Calculated properties

Compound & Symmetry & Theory & Excess enthalpy over a mechanical mixture of R-3 Na2TaAsO6 and R-3 K2TaAsO6 [meV atom⁻¹] \\
\hline
KNaTaAsO6 & F-43m & DFT-r2SCAN & 10.95 \\